[r2SCAN] Li4Pa3PuS8 in R-3m: mean Bader charge on lithium atoms = 0.91 e, mean Bader charge on protactinium atoms = 1.97 e, mean Bader charge on plutonium atoms = 1.58 e, mean Bader charge on sulfur atoms = -1.39 e
[r2SCAN] Y2AgZn5 in Cmcm: ε_2^inter(3 eV) = 7.5, ε_2^inter(5 eV) = 6.8
[r2SCAN] Hf2Au in I4/mmm: Hf 5d partial density of states at the Fermi level per eV per Hf atom = 0.26, Au 5d partial density of states at the Fermi level per eV per Au atom = 0.045
[r2SCAN with spin–orbit coupling] ZnSc2S4 in Pnma, no. 62: spin-orbit split-off energy = 0.088 eV, valence-band spin splitting = 0.00 meV, valence-band linear Rashba/Dresselhaus spin-splitting coefficient = 0.00 eV Å, magnitude of the conduction-band spin splitting = 0.00 meV, k-linear conduction-band spin-splitting coefficient = 0.00 eV Å
[r2SCAN] TiIr2Cu in P4/mmm: G = 114 GPa, modulus of elasticity = 299 GPa, Poisson ratio = 0.31, density = 15 g/cm³, bulk modulus (K) = 260 GPa, A_U = 0.66
[r2SCAN+U+rVV10] MnCrSnCl6 in Cc, no. 9: magnitude of C_Q(Cr) = 25.0 MHz, Cr NQR frequency ν_NQR (highest line) = 12.5 MHz, main component V_zz of the EFG tensor at Sn = 4.35 ×10²¹ V/m², EFG asymmetry parameter η at the Sn site = 0.69
[r2SCAN+rVV10] Na3SiTe3 in P21/c, no. 14: main component V_zz of the EFG tensor at Si = -2.54 ×10²¹ V/m², EFG asymmetry parameter η at the Si site = 0.11
[HSE06] SrCoO3 in Pna21: computed E_g (direct) = 2.95 eV
[r2SCAN+rVV10] C3H10NO5P in P21/c, no. 14: effective mass of holes at 9° to the bc-plane normal = 7.0 m₀, m_h* (9° from c) = 12 m₀, hole effective mass along [010] = 16 m₀
[r2SCAN+rVV10] Ta2NiSe6 in C2/m, no. 12: C46 = -6.6 GPa
[r2SCAN] Gd2HgPb3 in Cmmm, no. 65: enthalpy of formation = -0.51 eV per atom
[r2SCAN] Sr2PdPtZn in Imm2: computed VBM–CBM gap = 0.00 eV
[r2SCAN] LiMnTeO6 in P312, no. 149: shortest Mn–O bond length = 1.88 angstrom, shortest Te–O bond length = 1.93 angstrom, shortest Li–O bond length = 2.19 angstrom
[r2SCAN] LiBaCu2P2 in P-3m1, no. 164: unscreened Drude plasma frequency ħω_p = 3.52 eV, minimum Drude plasma frequency over polarization directions = 2.96 eV, lowest plasmon frequency = 12.77 eV, fraction of incident sunlight absorbed by an opaque specimen = 61 %, fraction of daylight transmitted by a 10-nm-thick film = 57 %, energy width ΔE of the hyperbolic window = 0.00 eV
[r2SCAN] YSc2Cu4Ge2Si2 in Immm, no. 71: C11 = 231 GPa, C12 = 79.0 GPa, C13 = 52.8 GPa, C22 = 219 GPa, C23 = 62.3 GPa, C33 = 235 GPa
[HSE06] CuTa2O6 in C2/m: computed E_g (direct) = 3.79 eV, computed E_g (with SOC) = 3.71 eV [experimental value: CuTa2O6 (phase not stated): band gap = 2.4 eV (approximate)]
[r2SCAN] Cu2C5NH4SBr in Pc, no. 7: electron DOS mass m_de = 2.4 m₀, effective density of states at the conduction band edge at 300 K = 9.6e+19 cm^-3, energy of the next conduction band above the lowest one = 0.06 eV, effective mass of a hole (m*_h) = 1.2 m₀, hole DOS effective mass = 2.5 m₀, effective valence band density of states (300 K) = 1e+20 cm^-3
[r2SCAN] Ca2LaRh in Cmcm, no. 63: ω_p = 1.79 eV, r.m.s. Fermi speed = 2.92 ×10⁵ m/s, ρλ = 47.7 ×10⁻¹⁶ Ω m², min. plasma freq. = 1.64 eV, max. plasma freq. = 1.89 eV, ρλ product along the best axis = 41.4 ×10⁻¹⁶ Ω m²
[r2SCAN] Fe4Co3 in I4/mmm, no. 139: logarithmic derivative of the magnetic moment with respect to volume = 0.42, bulk modulus (K) = 193 GPa
[r2SCAN] NaPb in I41/acd, no. 142: incompressibility = 18 GPa
[r2SCAN+U shifted to the HSE06 gap] InUCl5 in C2/c, no. 15: refractive index at 589 nm at 9° to the c axis = 1.80, b-axis refractive index at 589 nm = 1.88, refractive index n for 589 nm light polarised nearly normal to the b–c plane = 1.91
[r2SCAN+rVV10] C10H17NO6 in P21: cell volume per atom = 7.9 A^3/atom
[r2SCAN] KNaLiPS4 in I-4, no. 82: electron DOS mass m_de = 0.85 m₀, effective density of states at the conduction band edge at 300 K = 2e+19 cm^-3, energy of the next conduction band above the lowest one = 1.59 eV, effective mass of a hole (m*_h) = 2.3 m₀, hole DOS effective mass = 4.0 m₀, effective valence band density of states (300 K) = 2e+20 cm^-3
[r2SCAN] AcCuO3 in Pm-3m, no. 221: Cu 3d partial density of states at the Fermi level per eV per Cu atom = 0.11, Ac 6d partial density of states at the Fermi level per eV per Ac atom = 0.001, Ac 5f partial density of states at the Fermi level per eV per Ac atom = 0.002, O 2p partial density of states at the Fermi level per eV per O atom = 0.068